Simulation summary

Within r2SCAN, Sr2Ir3AgSn4 [P-4m2] is found to have a calculated density of 9.64 g/cm^3.